Computed values

crystal; symmetry; functional; result
hexagonal LaZnSn; P-6m2, no. 187; r2SCAN; energy above competing phases 32 meV/atom
tetragonal Cs4BaAs2; P42/mcm, no. 132; r2SCAN+rVV10; energy above competing phases 7 meV/atom
orthorhombic RaBeO2; Cmce, no. 64; r2SCAN; energy above competing phases -43 meV/atom
Si4O5(PO4)2; P-1; r2SCAN; energy above competing phases 67 meV/atom
orthorhombic LiGe2N3; Cmc21, no. 36; r2SCAN; energy above competing phases -133 meV/atom
orthorhombic LiSn; Imma, no. 74; r2SCAN; "energy above competing phases 17 meV/atom; states at Fermi level 0.28 per eV per atom"
triclinic BaGeO3; P-1, no. 2; r2SCAN+rVV10; energy above competing phases -2 meV/atom
rhombohedral Cs2BiSe6; R-3, no. 148; r2SCAN+rVV10; "energy above competing phases 60 meV/atom; states at Fermi level 0.29 per eV per atom"
tetragonal LaCd2SbO6; P42/n, no. 86; r2SCAN; energy above competing phases 9 meV/atom
rhombohedral LaBN2; R-3m, no. 166; r2SCAN; energy above competing phases 91 meV/atom
tetragonal BaSnTeS; P4mm, no. 99; r2SCAN+rVV10; energy above competing phases 36 meV/atom
monoclinic CaGeP2S6; P21, no. 4; r2SCAN+rVV10; energy above competing phases 29 meV/atom
delafossite AgLuO2; -; r2SCAN+rVV10; energy above competing phases 9 meV/atom
LaNiNH; Pmmm; r2SCAN; "energy above competing phases 87 meV/atom; states at Fermi level 0.44 per eV per atom"
SbPoI; R3m; HSE06+D3; energy above competing phases 14 meV/atom
post-perovskite CaSnO3; -; r2SCAN; energy above competing phases 33 meV/atom